Computed values

cubic LaTiOsO6 (space group F-43m, cubic)
functional: r²SCAN
crystallographic density Dx: 6.86 g/cm³
cohesion energy: 6.33 eV/atom
total DOS at the Fermi energy: 0.101 per eV per atom

trigonal BNO4 (space group P3_121, trigonal)
functional: HSE06
formation energy per atom: -0.6 eV/atom

RbBiO2 (space group R-3m)
functional: r²SCAN
net magnetization: 0.0 Bohr magnetons per atom

Co2NiBe2 (space group I4/mmm)
functional: r²SCAN
net magnetization: 0.6 Bohr magnetons per atom

NaAlSi2N4 (space group Pc)
functional: r²SCAN
calculated band gap Eg: 3.9 eV

tetragonal RbAlF4 (space group I4/mcm, tetragonal)
functional: r²SCAN
net magnetization: 0.0 Bohr magnetons per atom

tetragonal FeGaN2 (space group I-42d, tetragonal)
functional: r²SCAN+rVV10
net magnetization: 0.0 Bohr magnetons per atom

monoclinic BeB2O4 (space group Cc, monoclinic)
functional: r²SCAN
volume: 7 Å^3/atom